Simulation summary

According to r²SCAN+rVV10, the reaction O-H* + MoCl5 → O-MoCl4* + HCl at a full inhibitor layer of bis(dimethylamino)dimethylsilane (bound by SiMe2(NMe2)2 + H* → SiC4H12N* + C2H7N; 2.1 per nm²), less one molecule per cell, on amorphous SiO₂ film surface with an areal OH density of 4.1/nm² (1.45 nm² cell) (remark: not checked against measurements; one patch of a glass that a learned potential made; the reference layer relaxed to a lower form; the slab has a lower form) has an apparent barrier (transition state vs. separated reactants) of 0.01 eV, a barrier height measured from the adsorbed state of 0.82 eV, a transition-state energy difference between the inhibited and uninhibited surfaces (inhibited − uninhibited, each at its best site) of 0.43 eV, a final-state energy with products adsorbed, relative to reactants at infinite separation of -0.41 eV and a net reaction energy with reactants and products at infinite separation of -0.09 eV.